DFT results

crystal; system; functional; remark; ²H quadrupolar coupling constant (C_Q) [MHz]; electric field gradient asymmetry parameter
amorphous InGaZnO4; "H atom (of a hydroxyl; nearest O at 0.966 and 2.26 Å; its O has Zn at 2.02 Å (which has 3 O), Zn at 2.14 Å (5 O), In at 2.37 Å (6 O)) at interstitial H (charge -1; as a hydroxyl; nearest metals Zn at 2.5 Å, Ga at 2.7 Å, Zn at 2.7 Å, In at 2.8 Å and Zn at 2.8 Å)"; r2SCAN; "such values missed their lab check, which had only other elements; a learned potential made the glass; metals trap two of the electrons, and in HSE06 such forms are almost never as stable as charge +1; includes a lasting rearrangement of the glass"; 0.304; 0.02